According to r²SCAN, Ca₃ScSn₁₂ (P4/mmm, no. 123) has a width of the energy range where the principal components of Re ε differ in sign of 0.00 eV and an avg. Im ε_inter for λ from 800 to 2500 nm of 82. At the r²SCAN level, Li₃HoBiSb (P3m1, no. 156) shows a cell volume per atom of 21.7 Å^3/atom.